formula & space group & system & theory & result \\
\hline
C$_{2}$H$_{3}$ClOS & Pnma, orthorhombic & - & r²SCAN+rVV10 & hole effective mass along the b axis 1.8 m₀; hole effective mass along [100] 2.4 m₀ \\
InSb$_{2}$S$_{4}$Cl & C2/m, monoclinic & 121Sb Mössbauer resonance & r²SCAN+rVV10 & ⟨δ⟩ relative to InSb -6.40 mm/s \\
Ta$_{2}$Zn$_{3}$Ge & P6$_{3}$/mmc, hexagonal & - & r2SCAN & average interband dielectric loss factor ε″ over the 800–2500 nm band 34 \\
Sr$_{3}$Ga$_{2}$Ge$_{4}$ & C2/m, monoclinic & - & r2SCAN & intraband plasma frequency 3.16 eV; square root of the mean-square Fermi velocity 4.81 ×10⁵ m/s; ρ$_{0λ}$ product 25.4 ×10⁻¹⁶ Ω m²; min. plasma freq. 2.48 eV; ω$_{p}$,max 3.47 eV; best-axis ρλ 22.0 ×10⁻¹⁶ Ω m² \\
AgS2O6F2 & P21/c & - & r2SCAN & elastic constant C$_{44}$ 5.5 GPa; elastic constant C$_{55}$ 7.9 GPa; elastic constant C$_{66}$ 11.5 GPa; elastic constant C$_{15}$ -1.6 GPa; elastic constant C$_{25}$ -0.9 GPa; elastic constant C$_{35}$ -1.0 GPa \\
MgZn$_{6}$Ga$_{6}$ & Immm, orthorhombic & - & r2SCAN & real part of the relative permittivity at 633 nm -47; Im(ε) at 633 nm 31 \\
Ni$_{2}$FeV$_{3}$(PO$_{4}$)$_{6}$ & P1, triclinic & - & r²SCAN+U & elastic constant C$_{24}$ -4.4 GPa; elastic constant C$_{25}$ -1.5 GPa; elastic constant C$_{26}$ -19.1 GPa; elastic constant C$_{34}$ -14.2 GPa; elastic constant C$_{35}$ -19.8 GPa; elastic constant C$_{36}$ -4.7 GPa \\
Ac$_{2}$UNpO$_{8}$ & P-1, triclinic & - & r2SCAN & atomic volume 15.2 Å³/atom \\